Computed values

With r2SCAN+rVV10, we obtain for In replacing Bi in rhombohedral bismuth(III) selenide a minimum In–Se interatomic distance in charge state 0 of 2.73 Å and an In dopant offset from the lattice site at q = 0 of 0.08 Å.

With DD-RSH-CAM, we obtain for In replacing Zn in ordered Mg$_{0.125}$Zn$_{0.875}$Se [F$\bar{4}$3m] (chemically ordered alloy, 4b site, 4 Se neighbors, mean bond length 2.47 Å) a minimum In–Se interatomic distance in charge state +1 of 2.58 Å, an In dopant offset from the lattice site at q = +1 of 0.01 Å, a minimum In–Se interatomic distance in charge state 0 of 2.68 Å, an In dopant offset from the lattice site at q = 0 of 0.09 Å, a minimum In–Se interatomic distance in charge state -1 of 2.78 Å and an In dopant offset from the lattice site at q = -1 of 1.12 Å.